Calculated properties

## first transition state in the aqueous cleavage of the Si-H bond of Si(GeH3)3-H (a cluster model of SiGe) by water (helped by NH3), 3 further explicit waters, etchant at 1 mol/L, associative path; at this point: Si-O forms and H transfer
B3LYP-D4/C-PCM results
Si–H distance to the leaving group: 1.484 Å
magnitude of the imaginary frequency ν‡: 142 cm-1
interatomic distance r(Si-O) for the developing bond: 2.339 Å
bond angle between the attacking and departing groups: 80 deg

## SiClI2* → SiClI* + I* on Si-terminated HfSi(210) (b < c < a)
optB88-vdW//rev-vdW-DF2 results
remark: not checked against measurements
reaction energy for separately adsorbed reactants and products: -0.29 eV

## SiO2 (amorphous, surface OH: 4.1 nm⁻²), band of the Si-O stretch of OH bonded to Si (the lower in wavenumber of 2 such; 2 modes per cell) at the reacting site after the step O-H* + Si(nPr)(OMe)3 → O-Si(OMe)3* + C3H8, slab model with a cell area of 1.5 nm²
rev-vdW-DF2 results
remark: not checked against measurements; one small patch, and a learned potential made the glass; the product may have lower forms
absolute IR intensity A per cell (E-field perpendicular to the surface): 52 km/mol

## metal-insulator-metal stack (amorphous Al2O3, Mo(110) electrodes, O excess of 6.2 atoms/nm²), O atom (bonded to 3 Al at 1.75 to 1.94 Å; 2.4 Å from the defect's centre; 3.0 Å into the amorphous Al2O3 from the electrode's outer plane) at an O vacancy (1.2 Å outside the electrode's outer plane) in a stack
PBEsol ΔSCF on r²SCAN geometries results
remark: atoms' shifts narrowly missed their lab check; one small model of the interface; the stack has a lower, rebuilt form
defect-induced shift in the O 1s binding energy of the same atom: -0.07 eV
contribution of initial-state effects to the oxygen 1s XPS shift compared with the same atom without the defect: 0.31 eV
final-state relaxation contribution to the O 1s BE shift vs. the same atom with no defect: -0.38 eV

## gaseous SeCl(OSiMe3), name: chloro(trimethylsiloxo)selenium
binary-encounter-Bethe (BEB) theory on G0W0 levels//ωB97X-D3(BJ) results
remark: not checked against measurements
total electron ionization cross section at 70 eV: 21.9 Å²
total electron ionization cross section at 100 eV: 21.1 Å²
total electron ionization cross section at 200 eV: 16.4 Å²
total electron ionization cross section at 500 eV: 9.43 Å²
total electron ionization cross section at 1000 eV: 5.67 Å²

## cristobalite-like GeSe2 in I-42d, F substituting for Se
r²SCAN+rVV10 with HSE06 band edges results
remark: a charge may not be stable; this method missed its lab check
lowest stable charge state: -3 e

## clean (0001) surface of ruthenium, band of the symmetric C-H stretch of CH2 bonded to C and three Ru (one mode per cell) at the reacting site before the step ZnEt* → Zn* + Et* (earlier: ZnEt2 dissociates at its bond to Et), slab model with a cell area of 1.0 nm²
DFT (PBEsol) results
remark: such values missed their lab check in r2SCAN+rVV10
vibrational frequency in the harmonic approximation: 2149 cm-1

## the aqueous cleavage of the Si-O bond of Si(C(CH3)3)(OH)2-OSiH3 (a cluster model of a low-k film or a silane's monolayer) by HF2⁻, 3 further explicit waters, etchant at 1 mol/L, associative path
ωB97M-V/SMD//B3LYP-D4 results
remark: this method missed its lab check
Gibbs free energy of activation ΔG‡ at 25 °C for the greatest climb from the reactants or any previously reached minimum: 70.8 kJ/mol
log₁₀(k_TST/s⁻¹) per bond (25 °C, [etchant] = 1 M): 0.4
decimal logarithm of the second-order Eyring rate coefficient per bond in dm³ mol⁻¹ s⁻¹ at 25 °C and infinite dilution: 0.4

## Y2Si2O7 glass, one He atom, guest in the most stable position of one cell, its centre 2.56 Å from the nearest atom of the empty glass, nearest guest–host pair He–O at 2.60 Å
PBE0-D3(BJ) on r²SCAN+rVV10 geometries results
remark: not checked against measurements; a learned potential made the glass
binding energy of the dissolved species in the host (free gas as zero, negative if bound): 0.04 eV

## amorphous oxide of In and Ga in the atomic ratio 1:2, Ga atom (bonded to 4 O; 3.13 Å from the defect) at an O vacancy holding two H (charge +2; as one H on metal and a hydroxyl; the missing O was bonded to 3 Ga; nearest metals Ga at 1.8 Å, Ga at 2.3 Å, Ga at 2.7 Å, Ga at 3.0 Å and Ga at 3.0 Å)
r2SCAN meta-GGA results
remark: such values missed their lab check; a learned potential made the glass
⁷¹Ga NMR quadrupolar coupling parameter C_Q: -14.8 MHz
electric field gradient asymmetry parameter: 0.79

## Al(CH3CH(CH2)CH3)2(hfac) adsorbed on Al/Cu-terminated η2-CuAl(001) (axes b < c < a), hfac: hexafluoroacetylacetonate
detailed balance with unit sticking on rev-vdW-DF2 results
remark: this method missed its lab check on binding energies
log10 of the desorption rate constant in s⁻¹ at 200 °C: -11.5
log10 of the desorption rate constant in s⁻¹ at 300 °C: -5.9
log10 of the desorption rate constant in s⁻¹ at 400 °C: -2.1

## first intermediate in the aqueous cleavage of the Zr-O bond of Zr(OH)3-OZr(OH)3 (a cluster model of ZrO2) by two HF, 3 further explicit waters, etchant at 1 mol/L, its parts already together, a path on which the metal first binds the new group; at this point: with the bond whole and a new group other than water on the metal
B3LYP-D4/C-PCM results
Zr–O distance to the leaving group: 1.979 Å
new bond–leaving group bond angle: 97 deg